Calculated properties

At the PET-OMat-S (machine-learned potential) level, Tl2SeBr6 (space group I4/m) shows a heat of formation of -0.65 eV/atom.

At the GGA-PBEsol level, Ag4In2SbAsSe8 (space group Cm, No. 8) shows a heat of formation of -0.17 eV/atom.

According to r2SCAN meta-GGA, Ta3NbRu4 (space group P4/mmm) has a heat of formation of -0.34 eV/atom.

At the r2SCAN-L level, MgNi6P4 (space group P-6m2, No. 187) (remark: doubtful: it includes the strain energy of another functional's geometry) shows a heat of formation of -0.49 eV/atom.

At the GGA-PBEsol level, InGaAl8As8Sb2 (space group Pm, No. 6) shows a heat of formation of -0.30 eV/atom.

According to AM05, Pt7Cu5 (space group P4mm, No. 99) (remark: doubtful: it includes the strain energy of another functional's geometry) has a heat of formation of -0.06 eV/atom.

At the GGA-PBEsol level, Ba2GaSnAs (space group P21/m, No. 11) shows a heat of formation of -0.77 eV/atom.

According to HSE06 hybrid DFT, Mg2AuZn3 (space group R-3m, No. 166) has a heat of formation of -0.28 eV/atom.

At the r2SCAN meta-GGA level, In6HgTe4 (space group P-1, No. 2) shows a heat of formation of -0.24 eV/atom.

At the SevenNet-0 (machine-learned potential) level, HfNbSn (space group I4/mmm) shows a heat of formation of -0.31 eV/atom.

According to r2SCAN meta-GGA, Ba2Bi5As (space group Cm, No. 8) has a heat of formation of -0.58 eV/atom.

According to MACE-MPA-0 (machine-learned potential), MnFe4Co2 (space group Fmm2, No. 42) has a heat of formation of 0.02 eV/atom.